Calculated properties

When Co2Pt8ZnCd (I4/mmm) (5 GPa) is calculated with HSE06, the electronic density of states near the Fermi level (within about 0.4 eV) is 0.355 states/eV per atom, the DOS spin polarization near EF is -4.29 % and the largest atomic spin magnetic moment is 2.436 Bohr magnetons.
We ran r²SCAN on CoNi3Al8 (Pm-3m) and found that its electronic density of states near the Fermi level (within about 0.4 eV) is 0.498 states/eV per atom and its max. Γ phonon freq. (computed cell) is 335.0 1/cm.
When TiHg (P4/mmm) is calculated with OFR2 (remark: doubtful: the cells may be in different spin or electronic states, so their differences needn't come from the stated change), the electronic density of states near the Fermi level (within about 0.4 eV) is 0.673 states/eV per atom.
When ZnHg2Te3 (I212121) is calculated with PBEsol+D3(BJ), the electronic density of states near the Fermi level (within about 0.4 eV) is 0.076 states/eV per atom.
We ran GGA-PBEsol on CoNiAs (P-62m) and found that its electronic density of states near the Fermi level (within about 0.4 eV) is 0.863 states/eV per atom.
We ran AM05 on Ba3SrZnAu (Pmm2) and found that its electronic density of states near the Fermi level (within about 0.4 eV) is 1.216 states/eV per atom.
We ran HSE06 on NbRh2Al3 (P4/mmm) and found that its electronic density of states near the Fermi level (within about 0.4 eV) is 0.281 states/eV per atom and its max. Γ phonon freq. (computed cell) is 415.9 1/cm.
We ran PBEsol+SOC on YMnFeSi2 (I-4m2) and found that its electronic density of states near the Fermi level (within about 0.4 eV) is 0.650 states/eV per atom, its largest atomic spin magnetic moment is 2.107 Bohr magnetons and its maximum absolute local orbital moment is 0.035 Bohr magnetons.
We ran GGA-PBEsol on PbNbP2O8 (C2/m) (in the unit cell of BaNbP2O8) (remark: doubtful: a missing or small moment may come from starting with too little spin, or none) and found that its electronic density of states near the Fermi level (within about 0.4 eV) is 0.459 states/eV per atom.
When Mg2ScWO6 (C2/m) is calculated with HSE06, the electronic density of states near the Fermi level (within about 0.4 eV) is 0.207 states/eV per atom and the max. Γ phonon freq. (computed cell) is 800.0 1/cm.
When MgWSe4 (P2/c) is calculated with LAK, the electronic density of states near the Fermi level (within about 0.4 eV) is 0.179 states/eV per atom.
We ran r2SCAN+rVV10 on Ta8Ge3C (P422) and found that its electronic density of states near the Fermi level (within about 0.4 eV) is 0.468 states/eV per atom.
When ZrTa3Si2Ge2Te4 (Fmm2) is calculated with GGA-PBEsol, the electronic density of states near the Fermi level (within about 0.4 eV) is 0.406 states/eV per atom.
When Ga7NAs6 (R3m) (in the unit cell of Ga7NP6) is calculated with GGA-PBEsol, the electronic density of states near the Fermi level (within about 0.4 eV) is 0.053 states/eV per atom.
When ordered Mg0.5Zn0.5Sc (Cmmm) is calculated with HISS+SOC, the electronic density of states near the Fermi level (within about 0.4 eV) is 0.585 states/eV per atom.
When Ti4Ga3Si5 (Cm) is calculated with r²SCAN, the electronic density of states near the Fermi level (within about 0.4 eV) is 0.415 states/eV per atom.
When Ca8Cd3Ag (P422) (in the unit cell of Ca8Zn3Ag) is calculated with r²SCAN, the electronic density of states near the Fermi level (within about 0.4 eV) is 0.766 states/eV per atom.
We ran r²SCAN on Ni6Ga4AlIn (I4/mmm) and found that its electronic density of states near the Fermi level (within about 0.4 eV) is 0.421 states/eV per atom, its max. Γ phonon freq. (computed cell) is 272.4 1/cm and its mixing energy relative to Ni3Ga2Al and Ni3Ga2In in the P4/mmm structure is 25.18 meV atom⁻¹.
We ran HSE06 on CaPt5Bi6 (R32) and found that its electronic density of states near the Fermi level (within about 0.4 eV) is 0.343 states/eV per atom and its max. Γ phonon freq. (computed cell) is 151.2 1/cm.
When BaAg2 (P6/mmm) is calculated with GGA-PBEsol, the electronic density of states near the Fermi level (within about 0.4 eV) is 0.442 states/eV per atom.
We ran LDA on NbMoRuNi (P-1) and found that its electronic density of states near the Fermi level (within about 0.4 eV) is 0.819 states/eV per atom.
We ran GGA-PBEsol on IrPb (P63/mmc) and found that its electronic density of states near the Fermi level (within about 0.4 eV) is 0.618 states/eV per atom.
We ran r²SCAN on Cu4In3AuSn4 (I-42m) (remark: doubtful) and found that its electronic density of states near the Fermi level (within about 0.4 eV) is 0.357 states/eV per atom and its mixing energy relative to CuInSn and CuAuSn in the P42/mmc structure is 2.070 meV atom⁻¹.
When HfTi5Mo2Ga4 (C2/m) (+2.4% (001) biaxial strain, out-of-plane dimension fixed) is calculated with r²SCAN, the electronic density of states near the Fermi level (within about 0.4 eV) is 0.554 states/eV per atom, the elastic strain energy is 18.45 meV atom⁻¹ and the mean in-plane normal stress in the tension-positive convention is 7.259 GPa.